DFT-PBEsol run on diffusion of the interstitial C along the Σ5 (210)[001] symmetric tilt grain boundary in fluorite NiSi2 (remark: not checked against measurements) finished: energy of the defect at the boundary minus that of the same defect in bulk NiSi2 = -2.58 eV